Simulation summary

At the r2SCAN level, the (001) facet of Sr2Rh4Sn3Sb in #115 (Sr-terminated, with Sn beneath) shows a work function φ of 2.1 eV.
At the HSE06 level, a N atom occupying an O lattice site (N_O) in SrGa2O4 (strontium gallate) in #4 (site 2a at 0.43 0.17 0.26) shows a trap level Et − Ev (+/0) of 0.95 eV, a trap depth Ec − Et (+/0) of 3.85 eV, a trap level Et − Ev (0/−) of 2.73 eV and a trap depth Ec − Et (0/−) of 2.08 eV.
According to r2SCAN, the (103) surface of SrGeOSe2 in P212121 (ending in SrO (out of SrO2Se) over Se, Se, OSe (out of SrO2Se) and GeSe, from the bulk band edges) has a valence band maximum below the vacuum level of 6.1 eV.
At the r2SCAN level, the (10-10) surface of MgRh6As4 in P-6m2 (ending in half a plane of Mg over 2 Rh and, on the other side, ending in half a plane of Mg over Rh) shows an averaged surface energy E_surf of 1.41 J/m^2 and an average of the principal surface stresses (mean of both faces, tension positive) of 1.4 N/m.
At the r2SCAN level, the (001) facet of Sr2Bi2Ti2OF2 in #139 (Sr-terminated, with 2 F beneath) shows a work function φ of 3.3 eV.
At the HSE06 level, a vacant Ge site neighboring a vacant O site (Va_Ge–Va_O) in rutile germanium(IV) oxide (remark: v_Ge–v_O can rearrange into a lower defect) shows a defect magnetic moment μ in the q = -1 state of 1 Bohr magnetons and a defect magnetic moment μ in the q = -2 state of 0 Bohr magnetons.
According to r2SCAN+rVV10 with HSE06 band edges, Br on S's site in P2S7 in P21/c (site 4e at 0.45 0.1 0.62) has a zero-phonon energy for hole capture at a centre of charge 0 of 1.56 eV, an E_rel (h⁺ capture at q = 0) of 1.04 eV, a mean phonon energy ħω for hole capture at q = 0 of 19 meV, a lower bound on the electron–phonon coupling strength (Huang–Rhys S) for hole capture at defect charge 0 of 54.6 and a classical barrier for nonradiative hole capture in charge state 0 of 0.07 eV.
At the r2SCAN with HSE06 band edges level, a vacant Bi site (Va_Bi) in antiperovskite Ca3BiN (remark: further charges may be stable) shows a trap level Et − Ev (2+/+) of 0.13 eV, a trap depth Ec − Et (2+/+) of 0.92 eV, a trap level Et − Ev (+/0) of 1.04 eV and a trap depth Ec − Et (+/0) of 0.01 eV.
At the r2SCAN+rVV10 level, the (001) facet of KAl2Br7 in #14 (Al-terminated, with Br beneath) shows a surface energy γ of 0.2 J/m^2.
According to r2SCAN with HSE06 band edges, a Nb atom occupying a Mo lattice site (Nb_Mo) in Y6MoO12 in #148 has an unpaired-spin count for q = +1 of 0.00, an unpaired-spin count for q = 0 of 1 and an unpaired-spin count for q = -1 of 0.00.
At the HSE06 level, the (011) facet of RbTiBr3 in #2 (RbBr-terminated, with 2 Br beneath, from the bulk band edges) shows a valence band maximum below the vacuum level of 4.2 eV.
According to HSE06, Sc on Hf's site next to Si on Hf's site in HfZrO4 in Pc (an ordered alloy) has a defect magnetic moment μ in the q = 0 state of 1 Bohr magnetons and a defect magnetic moment μ in the q = -1 state of 0 Bohr magnetons.